PBEsol on r2SCAN geometries run on NiSi2 (Fm-3m), Ag diffusing by the vacancy mechanism, Ag substituting for Ni together with an Ni vacancy as the initial state, whose lowest-energy solute-vacancy complex places Ag on an Si site (remark: the same calculation in r2SCAN missed its lab check; an upper bound) finished: Q at fixed vacancy concentration = 2.55 eV
optB86b-vdW on r2SCAN geometries run on NbAl3 (I4/mmm), Y migration by the vacancy mechanism, on Al's site, paired with a vacancy of Al (remark: the same calculation in r2SCAN missed its lab check) finished: Q at fixed vacancy concentration = 1.31 eV
optB86b-vdW on r2SCAN geometries run on RuTi (Pm-3m), Sn diffusing by the vacancy mechanism, substituting for Ti, as a complex with a vacant Ti site (remark: the same calculation in r2SCAN missed its lab check; an upper bound) finished: Q at fixed vacancy concentration = 2.55 eV
RPBE on r2SCAN geometries run on Nb4N3 (I4/mmm), In diffusing by the vacancy mechanism, substituting for Nb, as a complex with a vacant Nb site (remark: the same calculation in r2SCAN missed its lab check) finished: Q at fixed vacancy concentration = 3.07 eV
RPBE on r2SCAN geometries run on ZrB2 (P6/mmm), Ge migration by the vacancy mechanism, on Zr's site, paired with a vacancy of Zr (remark: the same calculation in r2SCAN missed its lab check; may not be converged with the cell's size) finished: Q at fixed vacancy concentration = 3.73 eV
PBEsol on r2SCAN geometries run on WC (P-6m2), Sc migration by the vacancy mechanism, on W's site, paired with a vacancy of W (remark: the same calculation in r2SCAN missed its lab check; may not be converged with the cell's size) finished: Q at fixed vacancy concentration = 3.29 eV
optB86b-vdW on r2SCAN geometries run on RuAl (Pm-3m), Hf diffusing by the vacancy mechanism, substituting for Al, as a complex with a vacant Al site (remark: the same calculation in r2SCAN missed its lab check; a structure wasn't relaxed in its final electronic state; the vacancy wasn't relaxed in its final electronic state) finished: Q at fixed vacancy concentration = 3.24 eV
RPBE on r2SCAN geometries run on Ru2Al3 (I4/mmm), Pt diffusing by the vacancy mechanism, Pt substituting for Al together with an Al vacancy as the initial state, whose lowest-energy solute-vacancy complex places Pt on an Ru site (remark: the same calculation in r2SCAN missed its lab check; an upper bound) finished: Q at fixed vacancy concentration = 0.66 eV